SiO2 (C2, no. 5), (001) biaxial strain, ε_∥ = +1.5%, ε_⊥ = 0 by PBE -> conduction-band effective mass 0.58 m_e [lab value: SiO2 (amorphous): electron mass 0.5 m_e (film, tunnelling effective mass, thermally grown thin oxide, Fowler-Nordheim tunnelling)]